Calculated properties

Within PBE+D3, Sb$_{2}$Te$_{3}$ (antimony telluride) in R$\bar{3}$m is found to have a lowest q = 0 optical phonon frequency ν$_{opt}$ (minus sign if imaginary) of 50.78 cm-1.
1T-hafnium diselenide (+2.25% shear, axes [11$\bar{2}$0] and [0001]) was studied in optB88-vdW, where its lowest q = 0 optical phonon frequency ν$_{opt}$ (minus sign if imaginary) equals 95.66 cm-1.
CuAl$_{2}$ (copper dialuminide) in I4/mmm was studied in PBE+D3(BJ), where its lowest q = 0 optical phonon frequency ν$_{opt}$ (minus sign if imaginary) equals 168.5 cm-1.
Within MACE-MPA-0 (machine-learned potential), Ca2 O6 Ti1 Zr1 in P4/mmm is found to have a lowest q = 0 optical phonon frequency ν$_{opt}$ (minus sign if imaginary) of -232.1 cm-1.
Within SevenNet-l3i5 (machine-learned potential), Ce1 La1 Se2 Ta2 in P4mm is found to have a lowest q = 0 optical phonon frequency ν$_{opt}$ (minus sign if imaginary) of 28.34 cm-1.
Within PET-OMAD-S (machine-learned potential), ordered Ta$_{0.5}$Nb$_{0.5}$P in Imm2 ((001)-plane biaxial strain: +3%) is found to have a lowest q = 0 optical phonon frequency ν$_{opt}$ (minus sign if imaginary) of 146.4 cm-1.
PbSnSSe in Pmm2 (-2.25% biaxial strain in the (001) plane) was studied in LDA, where its lowest q = 0 optical phonon frequency ν$_{opt}$ (minus sign if imaginary) equals 46.30 cm-1.
CrTiCN in R3m was studied in PET-OMat-S (machine-learned potential), where its lowest q = 0 optical phonon frequency ν$_{opt}$ (minus sign if imaginary) equals 137.9 cm-1.
Si1 Yb1 in Cmcm (-0.8% uniaxial deformation along [100]) was studied in r2SCAN, where its lowest q = 0 optical phonon frequency ν$_{opt}$ (minus sign if imaginary) equals 85.18 cm-1.
Within PBE, fluorite-type nickel disilicide (under 8 GPa pressure) is found to have a lowest q = 0 optical phonon frequency ν$_{opt}$ (minus sign if imaginary) of 328.2 cm-1.
NaCl-type tin selenide (uniaxial ε_[001] = +1.5%, ε$_{⊥}$ = 0) was studied in LDA, where its lowest q = 0 optical phonon frequency ν$_{opt}$ (minus sign if imaginary) equals 13.95 cm-1.
Cd1 Pb1 S1 Se1 in R3m was studied in vdW-DF-C09, where its lowest q = 0 optical phonon frequency ν$_{opt}$ (minus sign if imaginary) equals 71.62 cm-1.